crystal & space group & method & powder SHG coefficient [pm/V] & largest second-harmonic generation d coefficient for all-parallel polarisations [pm/V] & Miller's delta [pm/V] \\
\hline
Ba2Bi2Sr & Cmc2_1 & DFT-r2SCAN & 26.2 & 44.3 & 0.059 \\
AlAsSSi & P3m1 & DFT-r2SCAN & 13.4 & 18.9 & 0.060 \\